Calculated properties

formula & symmetry & case & theory & remark & result \\
\hline
Bi1 Sb2 Sc1 Se2 Te4 & Pm & +0.5% (010) biaxial strain & r2SCAN+D3(BJ) & - & volume per atom 31.1 A^3/atom \\
Cr3 Mo1 Nb2 & R-3m & - & r²SCAN & - & volume per atom 14.6 A^3/atom \\
Al1 B1 Co1 & P4/nmm & - & PET-OMat-S (machine-learned potential) & - & bulk modulus B 182 GPa \\
CaLa2Zn & P4/mmm & +1.6% biaxial strain in the (100) plane, other dimensions held & PET-OMat-S (machine-learned potential) & without LO-TO splitting & top zone-centre optical mode 130 cm-1 \\
Mg1 N4 Sn1 Y2 & I-42m & - & PET-OMat-S (machine-learned potential) & - & bulk modulus B 104 GPa \\
Al2 Ga1 O7 P1 & Cm & - & r²SCAN & - & low-frequency dielectric constant 7.6 \\
Cu2 Ge2 La1 & I4/mmm & - & PBEsol & - & theoretical E_gap 0.00 eV \\
Ag1 F2 Na1 & P63/mmc & - & r2SCAN+D4 & - & volume per atom 13.1 A^3/atom \\